Calculated properties

compound & symmetry & functional & energy of formation [eV per atom] \\
\hline
triclinic LaSn3SiP3S12 & No. 1 & r²SCAN & -0.73 \\
trigonal SrZn2N2 & No. 164 & r²SCAN & -0.43 \\
orthorhombic RbKTiMoN4 & No. 29 & r²SCAN & -0.92 \\
Cs2Pt & P63/mmc & HSE06+D3 & 0.19 \\